DFT results

Ga4AlAs3Sb2 (R3m), +1.2% biaxial strain in the (10-10) plane by PET-OMAD-S+D3(BJ) (machine-learned potential) -> average volume per atom 24.5 Å3/atom
La<sub>3</sub>CAs (Pm-3m), on the lattice of La3CSb by LDA (VWN) -> average DOS within approximately ±0.2 eV of the Fermi level 0.788 states/eV per atom
KLiGeF<sub>6</sub> (P312) by DFT (r2SCAN) -> lowest zone-center optical phonon frequency (negative if imaginary) 91.23 cm-1, relative permittivity ε<sub>r</sub> (electronic contribution, averaged over directions) 1.854, directionally averaged long-wavelength refractive index 1.362, linear birefringence (e-ray index minus o-ray index) -0.013
TiNbVW (F-43m), +0.75% biaxial strain in the (001) plane by DFT-PBEsol -> average volume per atom 15.6 Å3/atom
TiNiPd<sub>2</sub> (P4/mmm), at 9 GPa by DFT (r2SCAN) -> average volume per atom 13.1 Å3/atom
thortveitite-type Ca<sub>2</sub>As<sub>2</sub>O<sub>7</sub> by AM05 -> calculated smallest direct gap 3.848 eV
BaBi<sub>2</sub>Al<sub>2</sub>O<sub>7</sub> (R32), +0.75% biaxial strain in the (0001) plane by hybrid DFT (HSE06) -> strain perpendicular to the (0001) plane -0.459 %
ordered La<sub>2</sub>P<sub>0.5</sub>Sb<sub>0.5</sub>Bi (P2/m) by PET-MAD-S 1.6 (machine-learned potential) -> Hill shear modulus 29.95 GPa, Young's modulus E in the Hill approximation 74.06 GPa, ν (Hill average) 0.236, longitudinal wave velocity of the polycrystalline aggregate 3.545 km/s, v<sub>t</sub> (polycrystal) 2.083 km/s, Debye temperature (elastic) 212.4 K
Ti6IrSb (Pm-3) by DFT-PBEsol -> average volume per atom 16.1 Å3/atom
LiScNiSi (F-43m), +2.4% biaxial strain in the (001) plane, other dimensions held by mBJ -> calculated band gap 0.61 eV
ordered AlP<sub>0.5</sub>As<sub>0.375</sub>Sb<sub>0.125</sub> (P3m1), -1.5% uniaxial strain along [11-20] by SevenNet-0 (machine-learned potential) -> lowest zone-center optical phonon frequency (negative if imaginary) 32.15 cm-1
V<sub>5</sub>Co (P4/mmm) by PET-OMat-S (machine-learned potential) -> Hill shear modulus 41.53 GPa, Young's modulus E in the Hill approximation 115.8 GPa, elastic modulus C<sub>11</sub> 249.8 GPa, elastic modulus C<sub>12</sub> 161.9 GPa, elastic modulus C<sub>13</sub> 130.3 GPa, elastic modulus C<sub>33</sub> 285.5 GPa